First-principles data

(101)-oriented alpha-cristobalite SiO2 with 4.9 Q3 Si-OH surface sites per nm², band of the antisymmetric N-C stretch of CH3 bonded to N (mixed with the rock of CH3 bonded to N; the higher in wavenumber of 2 such; 2 modes per cell) at the reacting site after the step O-Mo(NMe2)3* → O-MoH(NMe2)2* + MeN=CH2 (earlier: Mo(NMe2)4 binds at O-H and loses NMe2 as HNMe2), cell area 1.6 nm² by PBEsol (remark: not checked against measurements; the product may have lower forms; rough, from few k-points) -> infrared intensity (per cell, summed over both in-plane directions) 5.6 km/mol
SiCl4 adsorbed on Ru/Si-terminated CsCl-type RuSi(110) precovered with 12.3 O per nm², 0.97 nm² cell by r2SCAN+rVV10//rev-vdW-DF2 (remark: the same calculation in rev-vdW-DF2 missed its lab check on clean surfaces; the surface itself rearranges; the layer rearranges into a lower form than its reference; an adsorbed state may be short-lived; the layer has a lower arrangement that the search missed; the search may have missed a lower arrangement of the layer; may include a further rebuilding of the surface) -> adsorption energy (negative if bound) -0.54 eV, change in adsorption energy from the clean surface (positive if weaker) -0.01 eV
tetragonal ordered AlSb0.5As0.5 [P-4m2], interstitial nickel atom (Ni_{i}), ordered alloy, under the most favorable growth conditions for the defect, Δμ_Ni = -0.86 eV relative to the elemental phase by r2SCAN+rVV10 with HSE06 band edges (remark: a lower state may be missing; not checked against measurements) -> formation energy with Fermi level at valence band top (charge +2) 1.73 eV, formation energy with Fermi level at valence band top (charge +1) 1.73 eV, formation energy with Fermi level at valence band top (charge 0) 2.04 eV, formation energy with Fermi level at valence band top (charge -1) 3.80 eV, formation energy with Fermi level at valence band top (charge -2) 5.32 eV, formation energy with Fermi level in mid gap 2.04 eV
Ba/Ta co-substituted Pca2₁ HfO2 (Ba on 3.12% of cation sites, Ta on 6.25% of cation sites), zero external stress, random alloy modelled by one Hf29Ta2BaO64 SQS by LDA (remark: not checked against measurements) -> mean optical permittivity 5.23
pristine (0001) facet of α-phase Al2O3, Cl atom (bonded to W; Cl-W 2.27 Å) of intact adsorbed WOCl4, θ = 0.73 nm⁻² by PBEsol ΔSCF on r2SCAN+rVV10 geometries (remark: its lab check passed, but had no case like this; partly dissociated, with a bond stretched by over 18%; at best metastable, as a reacted form is lower; a bond of the surface opens; less sure, as electrons probably drifted into a level that the hole pulls down) -> core-level Cl 2p3/2 binding energy (from the vacuum level of the adsorbate-free surface, calibrated to one measured line) 204.75 eV
uncovered monoclinic WO3 (001), etch step CH3Cl(g) → CH3 (on 1 O) + Cl (on 1 W) (CH3Cl breaking its C-Cl bond), 1.08 nm² surface cell by r2SCAN+rVV10 -> Bader charge of the reacting O atom at the transition state -0.86 e
single Ru adatom on C-covered Pt(111) (θ_C = 0.25 ML) by r2SCAN+rVV10 (remark: this method missed its lab check on metal adatoms; the program warned about an electronic state; the added element's arrangement is assumed) -> adsorption energy from the free atom (negative if bound) -5.385 eV
SiHCl3 adsorbed on hydroxylated wurtzite ZnO(0001) with 5.6 bridging OH per nm², coverage 0.92 per nm², reacted: split into SiHCl2 (on O) and Cl (on Zn), 1 Si-Cl bond opened by HSE06-D3//r2SCAN+rVV10 (remark: not checked against measurements; the slab has an unscreened polarization field; other products may be lower) -> reactive adsorption energy from the gas (negative if exothermic) -3.54 eV
diamond cubic Si, indium–platinum defect pair (In_{Si}–Pt_{Si}), charge 0, spin 1/2, about Cs symmetry, nucleus: Si with 1 Pt at 2.32 Å and 3 Si at 2.34 to 2.39 Å, 4.02 Å from the atom with the most spin, mean of 2 alike by PBEsol on HSE06 geometries -> net spin on the atom (in its Voronoi cell) 0.057 electrons
tetragonal Ta4N5 [I4/m], Ge impurity, chemical potentials bounded by the elemental phases or spontaneous vacancy formation, competing compounds not considered by r2SCAN (remark: not checked against measurements; this route is in doubt) -> equilibrium activation energy of diffusion as an interstitial, from its most stable site (Ta-rich) 5.24 eV, equilibrium activation energy of diffusion as an interstitial, from its most stable site (N-rich) 5.95 eV
monoclinic ZrO2 [P21/c], Ge on Zr's site next to La on Zr's site, charge 0, spin 1/2, about C1 symmetry by DD-PBE0 on HSE06 geometries (remark: a lower, rearranged state exists) -> net spin on all the Ge atoms 0.00 electrons, net spin on all the La atoms 0.01 electrons, net spin on all the O atoms 1.02 electrons, net spin on all the Zr atoms -0.03 electrons
shorted VN/BaTiO3/VN ferroelectric capacitor (tetragonal P4mm film, all layers (001)-oriented), 16 cation planes, TiO2 at the bottom and BaO at the top, NaCl-type VN electrodes coherently strained to the film, abrupt single-domain by r2SCAN+rVV10 (remark: not checked against measurements; carriers spilled into the film in r2SCAN+rVV10, so barriers and fields reflect a pinned band edge, not the interface) -> difference between the polarities in the two interfaces' mean electron barrier (polarized up minus down) 0.14 eV, voltage on the top electrode that makes both polarities equally stable (to first order) 0.03 V
beta-Ga2O3 [C2/m], lithium dopant on a gallium site (Li_{Ga}), charge -1, spin 1/2, on the Ga site with 4 O at a mean 1.84 Å, about Cs symmetry, nucleus: Ga with 4 O at 1.83 to 1.86 Å, 4.27 Å from the atom with the most spin by HSE06 (remark: the isotropic part lacks core polarization) -> principal ⁶⁹Ga hyperfine value (smallest in size) -3.18 MHz, principal ⁶⁹Ga hyperfine value (middle in size) -3.70 MHz, principal ⁶⁹Ga hyperfine value (largest in size) -4.03 MHz
monoclinic HfO2 [P21/c], titanium–yttrium defect pair (Ti_{Hf}–Y_{Hf}), ground-state structure at each charge state q by DD-r2SCAN (remark: not checked against measurements) -> relaxation volume (charge -1, Fermi level at the valence band top) 3.8 Å³, relaxation volume (charge -1, Fermi level at the conduction band bottom) 2.6 Å³, slope of the formation energy with tensile biaxial strain in the (001) plane (charge -1, Fermi level at the valence band top) -30 meV/%, slope of the formation energy with tensile strain under uniaxial stress along [100] (charge -1, Fermi level at the valence band top) -58 meV/%
amorphous InGaZnO4 surface carrying 6.9 × 10¹⁴ OH/cm², band of the O-H stretch of OH bonded to Ga (one mode per cell) at the reacting site before the step O-H* + O-SiH2(NEt2)* → (O)2SiH2* + HNEt2 (earlier: SiH2(NEt2)2 binds at O-H and loses NEt2 as HNEt2), cell area 1.2 nm² by PBEsol (remark: not checked against measurements; one small patch, and a learned potential made the glass; rough, from few k-points) -> infrared intensity (per cell, summed over both in-plane directions) 59 km/mol
fourth transition state in the aqueous cleavage of the Si-O bond of Si(OH)3-OC2H5 (a cluster model of deposited SiO2) by water, 3 further explicit waters, in pure water, associative path; at this point: Si-O breaks by B3LYP-D4/C-PCM -> Si-O distance (bond to the leaving group) 2.243 Å, magnitude of the imaginary frequency 124 cm-1